DFT results

* La5RhTe4 [P4/nmm]: DFT-PBEsol density 6.90 g/cm³, energy above competing phases 58 meV/atom, states at Fermi level 0.66 per eV per atom
* ordered Cs2Zr0.5Ti0.5As2 [I222]: DFT-r2SCAN density 4.11 g/cm³, energy above competing phases 4 meV/atom, cohesive energy 3.32 eV/atom
* ordered HfSiTe0.5Se0.5 [P4mm]: r2SCAN+rVV10 density 8.49 g/cm³, energy above competing phases 10 meV/atom, cohesive energy 5.67 eV/atom, states at Fermi level 0.13 per eV per atom
* Mg12AlB17O39 [I-4]: DFT-r2SCAN density 2.93 g/cm³, energy above competing phases 37 meV/atom, cohesive energy 6.27 eV/atom
* LiNbO3-type MgGeO3: r2SCAN+rVV10 density 5.12 g/cm³, energy above competing phases 65 meV/atom, cohesive energy 5.21 eV/atom [lab value: MgGeO3 (ilmenite, R-3): density 4.97 g/cm³]
* V(NH3)O2F [Pc]: r2SCAN+D4 density 2.82 g/cm³
* Nb9Se16 [P-3m1]: vdW-DF-cx density 6.73 g/cm³, energy above competing phases -3 meV/atom, states at Fermi level 0.46 per eV per atom
* Na6Sr4TaSbO12 [F222]: DFT-r2SCAN density 4.95 g/cm³, energy above competing phases 13 meV/atom, cohesive energy 4.86 eV/atom